DFT results

Zr7As8 in No. 225 by r2SCAN+rVV10 => bulk modulus 111 GPa
BeGeAs2 in Pna21, interstitial H by the study of a defect (r2SCAN, against HSE06's band edges) => defect's formation energy in mid-gap, under the growth that favours it 2.18 eV
Ti2Si in Immm, (101) surface by r²SCAN => surface energy 1.8 J/m2
yttrium sesquitelluride (Y2Te3) in No. 166 by r²SCAN => density 5.18 g/cm³, energy above competing phases 74 meV/atom, cohesive energy 4.63 eV/atom
Zn3TaN4 in No. 31 by r²SCAN => magnetic moment 0.1 μB/atom
lithium perrhenate (LiReO4) in No. 152 by HSE => theoretical band gap 6.0 eV
BiGeTe3 in Cmc21 by optB86b-vdW => theoretical least direct gap 0.23 eV
ordered BeGe0.5Si0.5N2 in No. 82 by evGW0 from r2SCAN => least direct gap by evGW0 5.66 eV
Zr5IrTe3 in No. 12 by r²SCAN => bulk modulus 80 GPa
Li3Ta8Ir8Al3Sn5 in No. 8 by TASK => theoretical excess of the least direct gap over the band gap in TASK 0.00 eV
ordered AcAs0.2P0.8 in No. 194 by HSE => theoretical band gap 0.5 eV
ordered W0.75Mo0.25ZnAl2 in No. 11 by r2SCAN+D4 => volume 14 Å³/atom
tristrontium tungstate (Sr3WO6) in No. 148 by G₀W₀@r2SCAN => theoretical band gap by G0W0 5.39 eV
BeSiAs2 in No. 26 by HSE => volume 19 Å³/atom
Al4Cr5Se12 in No. 10, scheme: MBD-FI, parts: layers by HSE06+MBD-FI (on r2SCAN+rVV10's structures) => exfoliation energy in HSE06+MBD-FI 11.2 meV/Å²
Cs6YSb3 in P21/m by r2SCAN+rVV10 => theoretical band gap 0.5 eV